Simulation summary

formula & symmetry & method & superconducting gap variation across the Fermi surface (r2SCAN, SOC-corrected where applicable) [%] & clean-limit London penetration depth (r2SCAN, with any spin-orbit correction) [nm] & clean-limit coherence length (r2SCAN, with any SOC correction) [nm] & λ$_{ep}$⟨(ħω)²⟩ in r²SCAN, including any correction for spin–orbit coupling [meV²] & r2SCAN logarithmically averaged phonon energy ħω_log, with the spin-orbit coupling correction if any [meV] & thermodynamic critical magnetic field at 0 K [mT] \\
\hline
titanium vanadium carbide (Ti$_2$VC$_3$) & Immm & DFT (r2SCAN) & 60 & 52 & 112 & 1229 & 37.0 & 44 \\